Computed values

ordered Sn₀.₁₂₅Si₀.₃₇₅Ge₀.₅ in C2 by optB88-vdW -> calculated widest DOS gap near the Fermi level EF 0.387 eV, calculated E_gap (HOMO-LUMO) 0.387 eV
silicon(IV) selenide in C2/c, P replacing Se (P_{Se}), 1 in 24 by PBE+D3(BJ) -> lattice parameter along the a axis 11.18 angstrom, unit-cell parameter b 5.782 angstrom, c 5.829 angstrom, mean distance between the dopant and its 2 nearest neighbours 2.237 angstrom, relative variation of the volume per atom -0.859 %
Al₄CuRu in R-3m, (11-20)-oriented surface, 8.2 Å film by DFT-PBEsol -> mean nearest-neighbour distance 2.458 angstrom, slab thickness d between the centres of the outermost atoms 6.237 angstrom, shortest interatomic distance d_min 2.416 angstrom
Be3ZnSTeSe2 in Cm, (010) surface, 7.6 Å film by DFT-PBEsol -> electron affinity 4.19 eV
InSe in R3m by GLLB-SC -> calculated band-gap energy 0.85 eV [expt.: band gap 1.25 eV (γ, single crystal, 298 K, PL peak energy, exfoliated multilayer flake about 20 nm thick, photoluminescence)]
orthorhombic SnAg₃, (100)-oriented surface, 9.5 Å film by DFT-PBEsol -> mean nearest-neighbour distance 2.902 angstrom, slab thickness d between the centres of the outermost atoms 7.288 angstrom, shortest interatomic distance d_min 2.882 angstrom
InSbSe₃ in R3m by PBE+D4 -> lowest optical phonon frequency at Γ (imaginary shown as negative) 50.42 cm-1
ordered Al₀.₅Ga₀.₅Se, 2D sheet by DFT-PBE -> mean 2D Young's modulus 65.69 N/m
ordered GeI₀.₅Br₁.₅, 2D sheet by DFT-PBEsol (remark: doubtful: the cell and its end members may not have kept one structure) -> E_mix (reference: GeI₂ and GeBr₂ sheets of the same type) 3.176 meV atom⁻¹
ordered Cs₀.₅Rb₀.₅O in Imm2, (100)-oriented surface, 10.5 Å film by DFT-r2SCAN -> specific surface energy 0.42 J/m^2
Pb₂Pd in I4/mcm, neutral vacant Pb site (Vac_{Pb}), 24-atom cell by DFT-PBEsol -> DOS near EF (about ±0.4 eV) 0.475 states/eV per atom
Ga₂In₃P₂As₃ in R3m, (11-20)-oriented surface, 8.3 Å film by DFT-r2SCAN -> electron affinity 3.81 eV
beta-Cu2P2O7 in C2/m, (110) surface, 5.2 Å film by DFT-r2SCAN -> maximum site-projected spin moment 0.656 Bohr magnetons
InAl₃P₂Sb₂ in Cm, (010)-oriented surface, 6.3 Å film by DFT-PBEsol (remark: doubtful: it includes the strain energy of another functional's geometry) -> specific surface energy 0.74 J/m^2
NbTiSr₂O₆ in I4/m, K replacing Sr (K_{Sr}), 1 in 6 by vdW-DF-cx -> DOS near EF (about ±0.4 eV) 0.183 states/eV per atom
Ag₃Ca₃SbP₂ in P-62m by PET-MAD-S 1.6 (machine-learned potential) -> V/N 21.6 Å³/atom